crystal & symmetry & method & total magnetic moment per atom [μB/atom] \\
\hline
LaNi2PtB & Imma & r²SCAN & 0.00 \\
S7O & P21 & r²SCAN+D4 & 0.00 \\
NiAs-type VTe & - & GGA-PBE & 0.00 \\
CdAl2Se4 & Pc & HSEsol & 0.00 \\
KAuS2 & C2/m & r²SCAN & 0.00 \\
petedunnite (CaZnSi2O6) & C2/c & GGA-PBE & 0.00 \\
Sr2SCl2 & P63mc & r²SCAN & 0.00 \\
MoIr3 & Pm-3m & GGA-PBE & 0.00 \\
KCoF4 & R3m & HSE & 0.00 \\
ThCoNi4 & Amm2 & r²SCAN & 0.41 \\
Al3BN4 & Pm & r²SCAN & 0.00 \\
MnCoRhSi & F-43m & r²SCAN & 1.25 \\
Ru2Rh & P63/mmc & r²SCAN & 0.00 \\
Tl2Cu2SiTe4 & Ibam & r²SCAN+rVV10 & 0.00 \\
Sr2CaWO6 & R3m & r²SCAN & 0.00 \\
TlPaWO6 & Ima2 & r²SCAN & 0.00 \\